HSE06 predicts that Ag incorporated on the Ti sublattice in rutile titania in P4_2/mnm (charge 0, spin 1/2, about D2h symmetry, nucleus: O with 2 Ti at 1.89 to 1.90 Å and 1 Ag at 2.09 Å, 2.09 Å from the atom with the most spin, mean of 2 alike) (remark: this charge is never the stable one) has a principal ¹⁷O hyperfine value (smallest in size) of -64.5 MHz, a principal ¹⁷O hyperfine value (middle in size) of -65.6 MHz, a principal ¹⁷O hyperfine value (largest in size) of -145 MHz and a core-polarization part of the isotropic ¹⁷O hyperfine coupling of 22.6 MHz.
PBEsol predicts that an ordered alloy with silicon at a site fraction x = 1/16 on the tungsten sublattice of tungsten in Im-3m (neutral W15Si cell of symmetry Pm-3m, in tension along [100], other stresses relaxed) has a true tensile stress (at 15% tensile strain) of 24.2 GPa and a true tensile stress (at 17.5% tensile strain) of 22.2 GPa.
r²SCAN+rVV10 gives the band of the bend of OH bonded to Al and Hf (mixed with the Al-C stretch of CH2 bonded to Al and C; the lower in wavenumber of 2 such; one mode per cell) at the reacting site after the step O-H* + AlEt3 → O-AlEt2* + C2H6 on hydroxylated monoclinic HfO2(-111), with 2.3 terminal OH and 2.3 bridging OH per nm² (1.3 nm² cell) (remark: not checked against measurements; the product may have lower forms) an infrared intensity (per cell, field normal to the surface) of 0.2 km/mol.
TASK on r²SCAN geometries predicts that bulk BAs (F-43m) in which 1.56% of the arsenic sites are occupied by sulfur (impurity density 5.7×10²⁰ cm⁻³) (periodic array of neutral dopants, at the undoped r2SCAN lattice, no spin-orbit coupling) (remark: the same calculation in HSE06 missed its lab check) has an optical effective mass (undoped host with as many electrons in rigid bands) of 0.312 m_e and a unscreened plasma energy (undoped host with as many electrons in rigid bands) of 1.59 eV.
PBEsol gives the band of the antisymmetric Mo-O stretch of O bonded to Mo and W (mixed with the W-O stretch of O bonded to Mo and W; one mode per cell) at the reacting site after the step MoO2Cl2 → MoO2Cl* + Cl* on clean (001) facet of m-WO3 (1.1 nm² cell) (remark: such values missed their lab check in r2SCAN+rVV10; the product may have lower forms; less sure, as it couples to atoms that were held) a harmonic wavenumber of 780 cm-1.
r²SCAN on HSE06 geometries predicts that Ca on Al's site next to Li on Al's site in wurtzite AlN in P63mc (charge 0, spin 1/2, about C1 symmetry, nucleus: N with 4 Al at 1.88 to 1.90 Å, 3.49 Å from the atom with the most spin) (remark: in a test radical the isotropic part was over 25% off the all-electron value) has an isotropic ¹⁴N hyperfine coupling a of 5.92 MHz and an axial ¹⁴N hyperfine coupling b (A∥ = a + 2b) of 1.79 MHz.
rev-vdW-DF2 with HSE06 band edges gives Cu in an interstitial position in galena (lead(II) sulfide) in Fm-3m (with the pure elements as reservoirs) (remark: a lower state may be missing; not checked against measurements) a formation energy with Fermi level in mid gap of 1.02 eV and a most stable charge with Fermi level in mid gap of 1 e.
r2SCAN gives rock salt-type AlN:Ca,Ge (4.17% Ca, 4.17% Ge, relative to all cations) (stress-free, one quasi-random Al44Ca2Ge2N48 cell) (remark: not checked against measurements) a lattice constant a of 4.085 Å.